Al₂AsSb (No. 160), (112̄0)-oriented surface, 8.4 Å thick layer
functional: WC
electron affinity: 4.10 eV

orthorhombic tin(II) sulfide (No. 62), (010)-oriented surface, 4.0 Å thick layer
functional: revPBE
electron affinity: 3.71 eV
expt.: SnS (Pnma): electron affinity = 3.65 eV (single crystal, 300 K, XPS and IPES)

B1 lithium hydride, (110)-oriented surface, 12.6 Å thick layer
functional: PBEsol
electron affinity: 1.50 eV

BN, sheet
functional: SCAN
electron affinity: 0.83 eV

Zn2SnO4 (Pbam), (010) surface, 14.6 Å film
functional: r2SCAN
electron affinity: 4.43 eV
expt.: Zn2SnO4 (Fd-3m): electron affinity = 4.33 eV

HfO2 (Pca21), (100) surface, 10.6 Å film
functional: HSE06@PBE
electron affinity: 2.37 eV
expt.: HfO2 (phase not stated): electron affinity = 2.7 eV

KAlMo₂O₈ (potassium aluminum molybdate) (No. 164), (101̄0)-oriented surface, 9.7 Å thick layer
functional: HSE06@PBE
electron affinity: 5.45 eV

Ga₂S₂Se (No. 44), (100)-oriented surface, 5.6 Å thick layer
functional: PBE
electron affinity: 4.21 eV